DFT results

PBEsol ΔSCF on r2SCAN geometries run on diamond cubic Si in Fd-3m, Al on Si's site next to interstitial Cu, charge 0, atom: Al with 1 Cu at 2.37 Å and 4 Si at 2.37 to 2.48 Å, part of the defect (remark: such values missed their lab check, which had only other elements; one k-point can split like atoms by about 0.3 eV) finished: Al 2p core-level binding energy shift relative to substitutional Al on the Si site in charge state -1 = 0.58 eV
r2SCAN+rVV10 run on clean Ru(0001) surface, surface Ru atom (bonded to 9 Ru, and to Se of the adsorbate; level with the adsorbate-free surface's top heavy atom) beside reacted H2Se (split into Se (on Ru) and 2 × H (on Ru)), at a coverage of 0.99/nm² (remark: other products may be lower) finished: shortest Ru-Ru bond distance = 2.58 angstrom, Ru-Ru bond length (max) = 2.78 angstrom, substrate–adsorbate bond distance d(Ru–Se) = 2.43 angstrom
DFT-r2SCAN run on interstitial O in a stack of monoclinic HfO2(010) between Mo(110) electrodes with 5.6 more O per nm², interface 1, 1.3 Å from the electrode's surface plane, 9.4×10¹³ /cm² (remark: one site in one model; only its sign was checked against measurements) finished: Δφbn (positive if EWF rises) = 0.05 eV
optB88-vdW//rev-vdW-DF2 run on the reaction Al(CH3)3* + CuCl* → Al(CH3)3Cl* + Cu* on Al-terminated θ-CuAl2(001) (remark: this method puts whole depositions too far uphill; the surface itself rearranges) finished: reaction energy relative to isolated adsorbed species, without coadsorbate interactions = 0.08 eV
r2SCAN+rVV10 run on polar o-Hf0.5Zr0.5O2 with 6.25% of the cations replaced by Y and 1.56% of the O sites left vacant as compensation, fully relaxed (zero stress), one Hf15Zr15Y2O63 SQS realization, single ferroelectric domain, Voigt axes 1 ∥ long lattice vector and 3 ∥ P counted from fluorite (remark: not checked against measurements) finished: piezoelectric coefficient e33 = -1.43 C m⁻², piezoelectric coefficient e31 = -1.29 C m⁻², piezoelectric coefficient e32 = -1.58 C m⁻², piezoelectric coefficient e15 = -0.18 C m⁻², piezoelectric coefficient e24 = 0.65 C m⁻²
r2SCAN+rVV10 run on B adatom defect in free-standing monolayer WSe2 (2H phase) (remark: the same atoms are lower as another defect; such values missed their lab check) finished: (+1/0) charge transition level above the VBM = 0.82 eV, (+1/0) charge transition level below the CBM = 0.88 eV, (+1/0) transition level referenced to vacuum = -4.53 eV, (0/-1) charge transition level above the VBM = 1.71 eV, (0/-1) charge transition level below the CBM = -0.01 eV, (0/-1) transition level referenced to vacuum = -3.64 eV
r2SCAN on r2SCAN+rVV10 geometries run on TiN(100) (clean surface), surface Ti atom (bonded to 5 N, and to Sn of the adsorbate; 0.1 Å below the adsorbate-free surface's top heavy atom) beside reacted Sn(NMe2)4 (split into C6H18N3Sn (on Ti) and C2H6N (on Ti)), at a coverage of 0.86/nm² (remark: other products may be lower) finished: Bader charge on Ti in the ground state = 1.77 e, Bader atomic charge q(Ti) in the core-hole final state, hole charge counted = 1.39 e
ωB97M-V/SMD//B3LYP-D4 with 12 explicit outer waters run on aqueous half-reaction [MoCl4(H2O)2] + e⁻ ⇌ [MoCl4(H2O)2]⁻ (remark: the method's mean absolute error on like measurements is 0.19 V) finished: standard reduction potential vs. SHE = 0.83 V
r2SCAN+rVV10 run on hydroxylated monoclinic HfO2(-111), with 2.3 terminal OH and 2.3 bridging OH per nm², F atom (in F5Mo; bonded to Mo; one of 2 alike) of the adsorbed product of the step O-H* + MoF6 → O-MoF5* + HF, coverage 0.76 per nm² (remark: the product may have lower forms) finished: bond length d(F-Mo) = 1.84 angstrom, height z (z = 0 at the top heavy atom of the adsorbate-free surface) = 2.0 angstrom
r2SCAN+rVV10 run on α-cristobalite SiO2(101) surface with 4.9 single silanol groups per nm², Si atom (in C4H12NOSi; bonded to H, O and N, and to O of the surface) of the adsorbed product of the step O-SiH2(NEt2)* + N2O → O-SiH(NEt2)(OH)* + N2 (earlier: SiH2(NEt2)2 binds at O-H and loses NEt2 as HNEt2), at a coverage of 0.61/nm² (remark: the product may have lower forms) finished: bond length d(Si-H) = 1.48 angstrom, bond length d(Si-O) = 1.64 angstrom, bond length d(Si-N) = 1.72 angstrom, silicon–oxygen bond distance to the surface = 1.62 angstrom, height z (z = 0 at the top heavy atom of the adsorbate-free surface) = 1.4 angstrom
DFT-r2SCAN run on alumina, lattice O atom given an initial recoil energy, corundum structure, PKA coordinated by 4 Al, 190-atom supercell, T = 0 K, recoil away from a neighbor about 3° off that bond axis, 45° from the direction to a bonded neighbor, 60° from the c axis, impact parameter 1.0 Å with the O atom 4.5 Å ahead, single trajectory at a PKA energy of 35.7 eV (remark: not checked against measurements) finished: trajectory maximum of E_pot − E_pot(perfect crystal) = 25.68 eV
r2SCAN on r2SCAN+rVV10 geometries run on AlN(0001) slab with a mixed top termination of 75% Al–NH2 and 25% Al–NH3, O atom (in C5HF6O2, which has no bond to the surface; bonded to C; accepting an H bond from N; one of 2 alike) of reacted hexafluoroacetylacetone (enol) (split into C5HF6O2 (with no bond to the surface) and H (on N)), at a coverage of 1.00/nm² (remark: the slab has an unscreened polarization field; other products may be lower) finished: Bader charge on O in the ground state = -1.17 e, Bader atomic charge q(O) in the core-hole final state, hole charge counted = -0.70 e, ΔN_Bader of the adsorbate (core-hole state minus ground state, overestimates charge transfer) = 0.09, difference between the highest and lowest initial-state O 1s shifts of like atoms = 0.16 eV
PBEsol on r2SCAN+rVV10 geometries run on a free-standing (001) film of 3 cation layers cut from polar orthorhombic (Pca21) Hf0.5Zr0.5O2, polar axis c, Hf and Zr in alternate planes, 1×2 cell, with 1 × (O²⁻ added on the positive face and O²⁻ taken off on the negative face) per 53 Å² cell, faces named by its polarization as cut (remark: not checked against measurements; the film left that phase as it relaxed, and what it became depends on the search) finished: surface excess energy per unit area relative to the parent crystal, averaged over both sides = 1.412 J/m^2, energy above the bulk monoclinic (P21/c) polymorph = 832.4 meV per cation, (E − E_bare)/N for N charge pairs placed on the film's surfaces = -5.058 eV, E_vac at the face with positive polarisation charge referenced to E_vac at the face with negative polarisation charge = 0.38 eV
rev-vdW-DF2 run on the reaction H2O* → OH* + H* on Ir(111) finished: oxygen-hydrogen distance in the activated complex (bond being broken) = 1.48 angstrom, magnitude of the imaginary vibrational wavenumber at the saddle point, slab kept rigid = 926 cm^-1, transition-state net Bader charge of the adsorbate = -0.19 e, change in forward activation energy on including zero-point energy = -0.18 eV
LAK run on YCo2Si2 in No. 139 (remark: not checked against measurements) finished: ρ₀λ product along a (constant mean free path approximation) = 21.1 ×10⁻¹⁶ Ω m², ρλ along the c axis at constant λ = 10.9 ×10⁻¹⁶ Ω m², (ρ₀λ)_avg, average over transport directions, constant mean free path = 16.0 ×10⁻¹⁶ Ω m²
DFT-r2SCAN run on a-InGaZnO (In:Ga:Zn = 3:2:1), In atom (bonded to 5 O; 2.63 Å from the defect) at an O vacancy (charge +2; the missing O was bonded to 4 In; nearest metals In at 2.4 Å, In at 2.6 Å, In at 2.6 Å, In at 2.7 Å and Ga at 3.8 Å) (remark: not checked against measurements; a learned potential made the glass; without the cell's charged background, about 0.2 eV higher per unit of positive charge; with the core hole its sign may differ) finished: In 1s XPS binding energy shift (initial-state approximation) referenced to the mean of all In sites in the defect-free film = 0.32 eV, initial-state ΔBE(In 1s) vs. the same atom without the defect = 0.35 eV